a-SiO2 (4.1 OH/nm²), reaction [C7H5O2]* + MoO2Cl2 → Cl* + [C7H5O2]MoO2Cl at a full inhibitor layer of benzoic acid (bound by PhCOOH + OH* → C7H5O2* + H2O; 3.4 per nm²), 1.45 nm² cell by rev-vdW-DF2//r2SCAN+rVV10 (remark: not checked against measurements; one patch of a glass that a learned potential made; the slab has a lower form) -> ΔE_rxn (separated reactants → separated products) 0.61 eV
amorphous HfO2 surface with 6.7 F atoms per nm², reaction Hf(MeCp)2Me(OMe) → Hf(MeCp)2(OMe)* + Me* (Hf(MeCp)2Me(OMe) = methoxo(methyl)bis(methylcyclopentadienyl)hafnium), 1.19 nm² cell by rev-vdW-DF2//r2SCAN+rVV10 (remark: not checked against measurements; one patch of a glass that a learned potential made; the slab has a lower form) -> adsorbed-product state energy with respect to the isolated reactants (with annealing of the surface) -1.14 eV
TiN(100) (clean surface), reaction Si2Cl6 → Si(SiCl3)Cl2* + Cl* at a full inhibitor layer of butanethiol (bound by BuSH → C4H9S* + ½ H2; 5.6 per nm²), less one molecule per cell,, 1.78 nm² cell by rev-vdW-DF2//r2SCAN+rVV10 (remark: not checked against measurements; a product has no bond to the surface, and might desorb; includes a rearrangement of the surface; other bonds change too; the inhibitors move aside, over an unknown barrier; the reference layer relaxed to a lower form) -> reaction energy to the adsorbed products, relative to the separated reactants 0.03 eV
bare Cu(111), reaction Ta(NtBu)(NMe2)3 → Ta(NtBu)(NMe2)2* + NMe2* (Ta(NtBu)(NMe2)3 = (tert-butylimido)tris(dimethylamido)tantalum) at a full inhibitor layer of butanethiol (bound by BuSH → C4H9S* + ½ H2; 6.1 per nm²), less one molecule per cell,, 1.48 nm² cell by optB88-vdW//r2SCAN+rVV10 (remark: not checked against measurements; a product has no bond to the surface, and might desorb; a surface atom is drawn up, over an unknown barrier; includes a rearrangement of the surface; the inhibitors move aside, over an unknown barrier) -> reaction energy to the adsorbed products, relative to the separated reactants 0.70 eV
Ru (0001), bare, reaction Cu(hfac)2 → Cu(hfac)* + hfac* (Cu(hfac)2 = bis(hexafluoroacetylacetonato)copper) at a full inhibitor layer of aniline (bound by aniline → C6H6N* + ½ H2; 1.9 per nm²), 1.57 nm² cell by optB88-vdW//r2SCAN+rVV10 (remark: not checked against measurements) -> reaction energy to the adsorbed products, relative to the separated reactants -3.23 eV
amorphous Si3N4 with 4.3 F and 4.3 NH per nm², reaction N-H* + Hf(MeCp)2Me(OMe) → N-Hf(MeCp)2Me* + MeOH (Hf(MeCp)2Me(OMe) = methoxo(methyl)bis(methylcyclopentadienyl)hafnium), 1.16 nm² cell by r2SCAN+rVV10 (remark: not checked against measurements; its edge-sharing tetrahedra may be unusually reactive; one patch of a glass that a learned potential made; the slab has a lower form) -> reaction energy to the adsorbed products, relative to the separated reactants -0.53 eV, ΔE_rxn (separated reactants → separated products) 0.06 eV, desorption energy E_des of the gas-phase product 0.58 eV